* PdNiGe4 (R-3m): WC average DOS within approximately ±0.2 eV of the Fermi level 0.391 states/eV per atom